DFT results

Crystal & System & Method & Remark & Soft-mode frequency along a [cm-1] & Soft-mode frequency along b [cm-1] & Soft-mode frequency along c [cm-1] & Soft-mode share of the ionic permittivity along a & Soft-mode share of the ionic permittivity along b & Soft-mode share of the ionic permittivity along c \\
\hline
(111)-oriented BaTiO$_{3}$/CaTiO$_{3}$ perovskite superlattice & stacking 1/1, all stresses relaxed, R3 structure, pc axes sorted a ≤ b ≤ c & LDA & the same calculation in r2SCAN+rVV10 missed its lab check; the cell is polar, so this may be a frozen ferroelectric's response & 116 & 116 & 116 & 0.13 & 0.13 & 0.13 \\